DFT results

an O vacancy with added N near the interface of amorphous HfO2 on amorphous In2O3, 1.3 Å into the amorphous In2O3 from interface 1 by HISS (remark: one site in one model; the glass itself may hold the carrier; includes a wider rearrangement of the stack; an unsure charge correction; the same calculation in HSE06 missed its lab check) => +4/+3 trap level above the valence band edge of amorphous In₂O₃ 2.64 eV